First-principles data

Calculations on monoclinic TiO with r²SCAN (remark: the magnetic order is undecided) yield a max. atomic moment of 0.23 Bohr magnetons, a saturation magnetization of 0.00 T, an abs(P(EF)) of 0.00 % and an E(lowest non-FM order) − E(FM) of -2.5 meV per magnetic atom.